DFT results

compound, symmetry, case, theory, remark, result
corundum-type Ga2O3, -, "zinc substitutional on gallium (Zn_Ga), -1 charge state, 1 × 10²⁰ defects per cm³, at 300 K within the relaxation time approximation, excluding scattering by free carriers", r²SCAN + T-matrix and Boltzmann transport, this method missed its lab check on dopants that give free carriers; the defect's scattering is probably a little low, phonon frequency (below which 50% of the heat is carried) 2.6 THz; phonon mean free path (below which 50% of the heat is carried) 69 nm
C, Fd-3m, "substitutional platinum dopant (Pt_C), 300 K, defect conc. 1E20/cm3, q = -1, 3 unpaired e⁻, relaxation-time approx., excl. free-carrier scattering", HSE06 (partly with r²SCAN force constants) + T-matrix and Boltzmann transport, "the same calculation in r2SCAN missed its lab check on dopants that give free carriers; leaves out scattering by the defect's spin or reorientation; from a small supercell, whose images affect the defect strongly", phonon frequency (below which 50% of the heat is carried) 13 THz; phonon mean free path (below which 50% of the heat is carried) 160 nm
wurtzite AlN, P6_3mc, "titanium substitutional on aluminum (Ti_Al), +1 charge state, 1 × 10²⁰ defects per cm³, at 300 K within the relaxation time approximation, excluding scattering by free carriers", HSE06 (partly with r²SCAN force constants) + T-matrix and Boltzmann transport, the same calculation in r2SCAN missed its lab check on dopants that give free carriers; the defect's scattering is probably a little low, phonon frequency (below which 50% of the heat is carried) 4.1 THz; phonon mean free path (below which 50% of the heat is carried) 420 nm
diamond cubic Si, Fd-3m, "Pt on Si's site, charge +1, 1 unpaired electron, no free-carrier scattering, 1e20 defects/cm³, 300 K, relaxation-time approximation", PBEsol (partly with r²SCAN force constants) + T-matrix and Boltzmann transport, "the same calculation in r2SCAN missed its lab check on dopants that give free carriers; leaves out scattering by the defect's spin or reorientation; rough, as its electronic state depends on the k-points", phonon frequency (below which 50% of the heat is carried) 3.4 THz; phonon mean free path (below which 50% of the heat is carried) 67 nm
3C-SiC, F-43m, "lanthanum substitutional on silicon (La_Si), -1 charge state, 1 × 10²⁰ defects per cm³, at 300 K within the relaxation time approximation, excluding scattering by free carriers", PBEsol (partly with r²SCAN force constants) + T-matrix and Boltzmann transport, "the same calculation in r2SCAN missed its lab check on dopants that give free carriers; the defect's scattering is probably a little low; may not be converged in the phonon mesh; from a small supercell, whose images affect the defect strongly", phonon frequency (below which 50% of the heat is carried) 5.9 THz; phonon mean free path (below which 50% of the heat is carried) 91 nm
ZnInGaO4, R3m, "phosphorus substitutional on oxygen (P_O), ordered model, (3 Ga + 1 Zn)-coordinated O site, charge +1, P relaxed off the site, no free-carrier scattering, 1e20 defects/cm³, 300 K, relaxation-time approximation", HSE06 (partly with r²SCAN force constants) + T-matrix and Boltzmann transport, "the same calculation in r2SCAN missed its lab check on dopants that give free carriers; the defect's scattering is probably a little low; the real, disordered material conducts heat much less well", phonon frequency (below which 50% of the heat is carried) 1.3 THz; phonon mean free path (below which 50% of the heat is carried) 260 nm
MgO, Fm-3m, "interstitial hydrogen atom (H_i), -1 charge state, 1 × 10²⁰ defects per cm³, at 300 K within the relaxation time approximation, excluding scattering by free carriers", r²SCAN + T-matrix and Boltzmann transport, this method missed its lab check on dopants that give free carriers; the defect's scattering is probably a little low, phonon frequency (below which 50% of the heat is carried) 6.1 THz; phonon mean free path (below which 50% of the heat is carried) 30 nm
cubic BAs, -, "interstitial nitrogen atom (N_i), +1 charge state, 1 × 10²⁰ defects per cm³, at 300 K within the relaxation time approximation, excluding scattering by free carriers", r²SCAN + T-matrix and Boltzmann transport, "this method missed its lab check on dopants that give free carriers; rough, as an atom is too loosely held to be harmonic", phonon frequency (below which 50% of the heat is carried) 3.2 THz; phonon mean free path (below which 50% of the heat is carried) 160 nm
sapphire (Al2O3), -, "carbon substitutional on oxygen (C_O), -2 charge state, 1 × 10²⁰ defects per cm³, at 300 K within the relaxation time approximation, excluding scattering by free carriers", r²SCAN + T-matrix and Boltzmann transport, this method missed its lab check on dopants that give free carriers; the defect's scattering is probably a little low; the change in the bonds probably reaches beyond the atoms calculated, phonon frequency (below which 50% of the heat is carried) 4.4 THz; phonon mean free path (below which 50% of the heat is carried) 66 nm
cubic GaP, -, "RTA, 300 K", HSE06 (partly with r²SCAN force constants) + Boltzmann transport (3- and 4-phonon and isotope scattering), -, phonon frequency (below which 10% of the heat is carried) 0.71 THz; phonon frequency (below which 50% of the heat is carried) 2.1 THz; phonon frequency (below which 90% of the heat is carried) 3.5 THz
β-Si3N4, P63/m, "Mg on Si's site, charge -2, no free-carrier scattering, 1e20 defects/cm³, 300 K, relaxation-time approximation", r²SCAN + T-matrix and Boltzmann transport, this method missed its lab check on dopants that give free carriers; the defect's scattering is probably a little low; this method makes the pure crystal's conductivity far too high, phonon frequency (below which 50% of the heat is carried) 3.4 THz; phonon mean free path (below which 50% of the heat is carried) 470 nm
wurtzite GaN, P63mc, "Be on Ga's site, charge -1, no free-carrier scattering, 1e20 defects/cm³, 300 K, relaxation-time approximation", HSE06 (partly with r²SCAN force constants) + T-matrix and Boltzmann transport, the same calculation in r2SCAN missed its lab check on dopants that give free carriers; the defect's scattering is probably a little low, phonon frequency (below which 50% of the heat is carried) 2.4 THz; phonon mean free path (below which 50% of the heat is carried) 720 nm
ZB InP, -, "oxygen substitutional on phosphorus (O_P), charge state q = 0, spin S = 1/2, defect density 1×10²⁰ cm⁻³, relaxation time approximation at 300 K", HSE06 (partly with r²SCAN force constants) + T-matrix and Boltzmann transport, the same calculation in r2SCAN missed its lab check; leaves out scattering by the defect's spin or reorientation, phonon frequency (below which 50% of the heat is carried) 1.4 THz; phonon mean free path (below which 50% of the heat is carried) 570 nm
B4 ZnO, -, "phosphorus substitutional on oxygen (P_O), charge state q = 0, spin S = 1/2, defect density 1×10²⁰ cm⁻³, relaxation time approximation at 300 K", PBEsol (partly with r²SCAN force constants) + T-matrix and Boltzmann transport, the same calculation in r2SCAN missed its lab check; leaves out scattering by the defect's spin or reorientation; the change in the bonds probably reaches beyond the atoms calculated; sensitive to a small gap between the defect's levels, phonon frequency (below which 50% of the heat is carried) 2.0 THz; phonon mean free path (below which 50% of the heat is carried) 67 nm
B3 AlAs, -, "phosphorus substitutional on aluminum (P_Al), charge state 0, defect concentration 1×10²⁰ cm⁻³, T = 300 K, within the RTA", PBEsol (partly with r²SCAN force constants) + T-matrix and Boltzmann transport, "the same calculation in r2SCAN missed its lab check; from a small supercell, whose images affect the defect strongly; the force constants are rough", phonon frequency (below which 50% of the heat is carried) 2.4 THz; phonon mean free path (below which 50% of the heat is carried) 100 nm
zinc-blende AlSb, -, "oxygen substitutional on antimony (O_Sb), charge state -1, off-center O, free-carrier scattering neglected, defect concentration 1×10²⁰ cm⁻³, 300 K, RTA", r²SCAN + T-matrix and Boltzmann transport, this method missed its lab check on dopants that give free carriers; the defect's scattering is probably a little low, phonon frequency (below which 50% of the heat is carried) 1.5 THz; phonon mean free path (below which 50% of the heat is carried) 32 nm
zinc-blende GeSi, -, "niobium substitutional on germanium (Nb_Ge), ordered approximant, charge state q = +1, with Nb off-centering, 1 x 10^20 defects per cm³, RTA solution at T = 300 K, electron–phonon scattering not included", HSE06 (partly with r²SCAN force constants) + T-matrix and Boltzmann transport, "the same calculation in r2SCAN missed its lab check on dopants that give free carriers; from a small supercell, whose images affect the defect strongly; the real, disordered material conducts heat much less well", phonon frequency (below which 50% of the heat is carried) 1.4 THz; phonon mean free path (below which 50% of the heat is carried) 1000 nm
zinc-blende InAs, F-43m, "B on In's site, neutral, 1e20 defects/cm³, 300 K, relaxation-time approximation", r²SCAN + T-matrix and Boltzmann transport, this method missed its lab check; the host's gap nearly or wholly closes in this functional, phonon frequency (below which 50% of the heat is carried) 0.96 THz; phonon mean free path (below which 50% of the heat is carried) 400 nm